crystal & system & functional & remark & result \\
\hline
SiMe3F adsorbed on fluorinated monoclinic HfO2(-111), with 18.3 F per nm² & molecular adsorption, coverage 0.76 nm⁻² & HSE06-D3//r2SCAN+rVV10 & not checked against measurements; the surface is metastable, as it has a lower form; a bond of the surface opens & adsorption energy (negative if bound) -1.20 eV \\
BCl3/β-Si3N4(0001) adsorption system, bare surface & molecular adsorption, coverage 0.67 nm⁻² & HSE06-D3//r2SCAN+rVV10 & not checked against measurements; the surface is metastable, as it has a lower form; at best metastable, as a reacted form is lower in r2SCAN+rVV10 & adsorption energy (negative if bound) -2.06 eV \\
Mo(CO)6 adsorbed on Mo(110) precovered with 11.4 H per nm² & 1.75 nm² cell & RPBE//rev-vdW-DF2 & the same calculation in rev-vdW-DF2 missed its lab check on clean surfaces & adsorption energy (negative if bound) -1.01 eV; change in adsorption energy from the clean surface (positive if weaker) 1.04 eV \\
SiH(NMe2)3 adsorbed on bare W(110) & molecular adsorption, coverage 0.88 nm⁻² & r2SCAN+rVV10 & this method missed its lab check; at best metastable, as a reacted form is lower in r2SCAN+rVV10 & adsorption energy (negative if bound) -2.29 eV \\